C$_6$H$_2$F$_4$O$_2$ (space group P2$_1$/c), at 3 GPa | HSE06+BSE | lowest direct exciton binding energy 1.224 eV | refractive index at 589 nm including excitonic effects 1.798
Cs$_2$IrBr$_5$ (space group P4/mmm) | MACE-MPA-0 (machine-learned potential) | elastic stiffness c44 3.48 GPa | polycrystalline Poisson's ratio ν (Hill average) 0.245 | aggregate compressional wave velocity V$_P$ 1.831 km s⁻¹ | transverse acoustic velocity v$_T$ in polycrystalline form 1.064 km s⁻¹ | Debye temperature (elastic) 103.2 K